DFT results

With PET-OMAD-S (machine-learned potential), we obtain for SiGe in P-3m1 a stiffness matrix element C44 of 39.36 GPa.

With DFT-LDA, we obtain for Na2NiAlF7 in Imma a total magnetic moment per atom of 0.18 μB/atom. Measurements on it find a saturation moment per atom of 0.0136 μB (spontaneous moment, extrapolated to 0 K, magnetisation).

Calculations on Li4CoCuIn2 in R3m (+1.5% biaxial strain in the (11-20) plane) with GGA-PBEsol yield a mean atomic volume of 15.0 Å³/atom.

Calculations on Ba4As3 in I-43d with GGA-PBE yield a calculated band gap of 0.00 eV.

With r²SCAN, we obtain for HgAgO in F-43m a mean atomic volume of 16.6 Å³/atom.

Calculations on Ba3ZrTi2O9 in P4/mmm (-3% biaxial strain in the (100) plane) with HSE03 yield a calculated minimum vertical band gap of 3.202 eV.

Calculations on normal spinel magnesium orthostannate with DFT-LDA yield a calculated minimum vertical band gap of 2.444 eV.

Calculations on LiNiRhO4 in Imma with PBE+U yield a mean atomic volume of 10.8 Å³/atom.